LAK on r²SCAN geometries gives a Zn atom (bonded to 4 O; 2.41 Å from the defect) at an O vacancy holding two H (charge 0; as two H on metals; the missing O was bonded to 1 In, 1 Ga and 1 Zn; nearest metals Ga at 1.9 Å, Zn at 2.3 Å, In at 2.5 Å, Ga at 2.8 Å and Ga at 3.1 Å) in InGaZnO$_4$ (amorphous) (remark: such values missed their lab check; a learned potential made the glass; includes a lasting rearrangement of the glass) a quadrupole coupling C_Q of ⁶⁷Zn of -23.5 MHz.